Calculations on Li₃MnAl₂NbO₇ (space group R3m, rhombohedral) with r²SCAN+U yield a magnetisation μ₀M with spins free to rotate of 0.00 T and a net magnetization per magnetic atom after relaxation of the spin directions of 0.00 Bohr magnetons.
With r²SCAN+U, we obtain for CaCu3SnTc3O12 (space group R-3) a magnetisation μ₀M with spins free to rotate of 0.10 T and a net magnetization per magnetic atom after relaxation of the spin directions of 0.31 Bohr magnetons.